Computed values

At the r2SCAN+rVV10 level, Na2S·5H2O (Cmcm) shows a net magnetic moment μ of 0.00 μ_B/atom.

According to r2SCAN+U, Sr7Co16PdO32 (Pm) has a net magnetic moment μ of 0.00 μ_B/atom.